Simulation summary

Compound  Case  Functional  Remark  Result
amorphous InGaZnO4 of low density (4.75 g/cm³)  O atom (bonded to 1 In and 2 Ga; 2.65 Å from the defect) at an O vacancy (charge 0; the missing O was bonded to 3 In; nearest metals In at 1.9 Å, In at 2.1 Å, In at 2.4 Å, Ga at 3.3 Å and Ga at 3.6 Å)  HSE06 on r2SCAN geometries  such values missed their lab check; a learned potential made the glass  C_Q(¹⁷O) 5.49 MHz
In-Ga-Zn oxide (amorphous, 2:1:2 metal atomic ratio)  O atom (bonded to 1 In, 1 Ga and 1 Zn; 2.18 Å from the defect) at interstitial H (charge +1; as a hydroxyl; nearest metals Ga at 2.3 Å, Zn at 2.4 Å, Ga at 2.5 Å, Ga at 2.9 Å and In at 3.3 Å)  r2SCAN meta-GGA  such values missed their lab check; a learned potential made the glass; includes a lasting rearrangement of the glass  C_Q(¹⁷O) 5.09 MHz; EFG asymmetry parameter η 0.59
amorphous In-Zn oxide (In:Zn = 1:1)  O atom (bonded to 2 In and 2 Zn at 1.95 to 2.48 Å), defect-free, quenched sample 3  HSE06 on r2SCAN geometries  such values missed their lab check; a learned potential made the glass  C_Q(¹⁷O) 6.01 MHz
amorphous In-Ga-Zn oxide (In:Ga:Zn = 3:1:2)  O atom (bonded to 3 In and 1 Zn at 2.09 to 2.29 Å), defect-free, quenched sample 2  LAK on r2SCAN geometries  such values missed their lab check; a learned potential made the glass  C_Q(¹⁷O) 3.80 MHz